Computed values

compound, symmetry, system, functional, remark, result
HfTe₅ (hafnium pentatelluride), No. 63, "-4.5% [100] uniaxial strain, lateral dimensions fixed", SCAN+rVV10, doubtful, E_strained − E_unstrained 18.02 meV per atom
AgFeSnSe4, Imma, +2% biaxial strain in the (001) plane, SevenNet-0 (machine-learned potential), -, E_strained − E_unstrained 2.876 meV per atom; average in-plane stress (tensile positive) 1.010 GPa
ordered Sn₀.₅Si₆.₅Pb, No. 111, (001)-plane biaxial strain: +1.2%, DFT (r2SCAN), -, E_strained − E_unstrained 2.875 meV per atom; average in-plane stress (tensile positive) 1.647 GPa
KO₆RbU₂, No. 225, under uniaxial strain of +1% in the [111] direction, MACE-MPA-0 (machine-learned potential), -, E_strained − E_unstrained 0.665 meV per atom; stress along the uniaxial loading direction (positive for tension) 1.301 GPa
BrLiO₂, No. 138, (001)-plane biaxial strain: +2.4%, MACE-MPA-0+D3(BJ) (machine-learned potential), -, E_strained − E_unstrained 2.249 meV per atom; average in-plane stress (tensile positive) 1.010 GPa
Ge4SeTe3, Pmc21, "+3% biaxial strain in the (001) plane, other dimensions held", rev-vdW-DF2, -, E_strained − E_unstrained 14.58 meV per atom; average in-plane stress (tensile positive) 2.683 GPa
C12H4F4Cl2Se2, P-1, -0.5% uniaxial strain along [010], rVV10, -, E_strained − E_unstrained 0.074 meV per atom; stress along the uniaxial loading direction (positive for tension) -0.401 GPa
GeSSe₃Sn, No. 11, (100)-plane biaxial strain: +4.5%, rev-vdW-DF2, doubtful: it relaxed to a cell whose proportions differ from the given one's by over 8%, E_strained − E_unstrained 28.90 meV per atom; average in-plane stress (tensile positive) 3.855 GPa
SO₃ (sulfur trioxide), No. 14, (001)-plane biaxial strain: +2%, PET-OMat-S+D3(BJ) (machine-learned potential), -, E_strained − E_unstrained 1.605 meV per atom; average in-plane stress (tensile positive) 0.875 GPa
Nb3VO10, P1, -0.8% biaxial strain in the (001) plane, PET-OMAD-S (machine-learned potential), -, E_strained − E_unstrained 0.919 meV per atom; average in-plane stress (tensile positive) -1.644 GPa
BaH₅RhSr, No. 44, under uniaxial strain of -1.2% in the [100] direction, DFT (r2SCAN), -, E_strained − E_unstrained 0.439 meV per atom; stress along the uniaxial loading direction (positive for tension) -0.641 GPa
Sc5CuSe6S2, R3m, "+1% biaxial strain in the (0001) plane, other dimensions held", DFT (r2SCAN), -, E_strained − E_unstrained 2.067 meV per atom; average in-plane stress (tensile positive) 1.472 GPa
AlBa₂GaH₂Sn₂, No. 156, under uniaxial strain of +1.5% in the [0001] direction, PET-OMAD-S (machine-learned potential), -, E_strained − E_unstrained 0.561 meV per atom; stress along the uniaxial loading direction (positive for tension) 0.521 GPa
S₆SeSn₇, No. 148, "biaxially strained by +2.25% in the (112̄0) plane, cell otherwise fixed", DFT (r2SCAN), -, E_strained − E_unstrained 7.686 meV per atom; average in-plane stress (tensile positive) 1.826 GPa
Fe₂S₂SeTe, No. 6, "biaxially strained by +3% in the (100) plane, cell otherwise fixed", DFT (PBEsol), -, E_strained − E_unstrained 26.60 meV per atom; average in-plane stress (tensile positive) 8.589 GPa; N(E) within ~0.2 eV of EF 0.348 states/eV per atom
Pd₇V, No. 139, "biaxially strained by +3% in the (110) plane, cell otherwise fixed", MEAM (force field), -, E_strained − E_unstrained 33.70 meV per atom; average in-plane stress (tensile positive) 11.26 GPa
Co₂NiSi₅Ti, No. 156, under uniaxial strain of +0.8% in the [112̄0] direction, GFN1-xTB (tight binding), -, E_strained − E_unstrained 0.423 meV per atom; stress along the uniaxial loading direction (positive for tension) 1.189 GPa
rock-salt gallium nitride, -, (110)-plane biaxial strain: -1.5%, DFT (r2SCAN), -, E_strained − E_unstrained 7.762 meV per atom; average in-plane stress (tensile positive) -9.047 GPa
InSiS3, P-31m, +3% uniaxial strain along [1-100], r2SCAN+D3(BJ), -, E_strained − E_unstrained 6.478 meV per atom; stress along the uniaxial loading direction (positive for tension) 3.118 GPa
Li₂MoF₆ (lithium hexafluoromolybdate(IV)), No. 149, "biaxially strained by -1.5% in the (0001) plane, cell otherwise fixed", PET-OMat-S (machine-learned potential), -, E_strained − E_unstrained 1.803 meV per atom; average in-plane stress (tensile positive) -1.688 GPa
BaO₈Se₂Tl₂, No. 166, shear strain of +3.6% between the [0001] and [112̄0] directions, DFT (PBEsol), -, E_strained − E_unstrained 0.826 meV per atom; shear component of the stress tensor 0.435 GPa
AsGa₃In₃P₅, No. 156, under uniaxial strain of +1% in the [11̄00] direction, PET-MAD-S 1.6 (machine-learned potential), -, E_strained − E_unstrained 0.742 meV per atom; stress along the uniaxial loading direction (positive for tension) 1.000 GPa
MnTe (manganese telluride), No. 194, (0001)-plane biaxial strain: -2%, MACE-MPA-0 (machine-learned potential), -, E_strained − E_unstrained 4.425 meV per atom; average in-plane stress (tensile positive) -1.490 GPa
CoIn₁₂Ni, No. 139, (110)-plane biaxial strain: -0.75%, DFT (PBEsol), doubtful, E_strained − E_unstrained 0.880 meV per atom
3R-silver aluminate, -, under uniaxial strain of -0.8% in the [11̄00] direction, MACE-MPA-0 (machine-learned potential), -, E_strained − E_unstrained 0.569 meV per atom; stress along the uniaxial loading direction (positive for tension) -1.982 GPa
Al₃CuNiPdZr₃, No. 174, (112̄0)-plane biaxial strain: +1.5%, MACE-MPA-0 (machine-learned potential), -, E_strained − E_unstrained 3.770 meV per atom; average in-plane stress (tensile positive) 2.349 GPa
InPbSb, P63mc, +1.5% biaxial strain in the (0001) plane, TM, -, E_strained − E_unstrained 2.540 meV per atom; average in-plane stress (tensile positive) 0.857 GPa
Ca₂SnO₄ (calcium orthostannate), No. 55, (010)-plane biaxial strain: -1.5%, DFT (PBEsol), -, E_strained − E_unstrained 4.460 meV per atom; average in-plane stress (tensile positive) -3.484 GPa
LiNbO3-type ZnTiO3, R3c, +0.75% shear strain between [0001] and [1-100], DFT (PBEsol), -, E_strained − E_unstrained 0.119 meV per atom; shear component of the stress tensor 0.501 GPa
Y2Pd3ZnSi4, P-4m2, +2% biaxial strain in the (001) plane, PET-OMAD-S (machine-learned potential), -, E_strained − E_unstrained 3.572 meV per atom; average in-plane stress (tensile positive) 1.715 GPa
hcp Cu, P63/mmc, +3% biaxial strain in the (0001) plane, GFN1-xTB (tight binding), -, E_strained − E_unstrained 7.110 meV per atom; average in-plane stress (tensile positive) 2.689 GPa
C₅FeO₅, No. 15, (001)-plane biaxial strain: -2%, rVV10, -, E_strained − E_unstrained 0.755 meV per atom; average in-plane stress (tensile positive) -0.427 GPa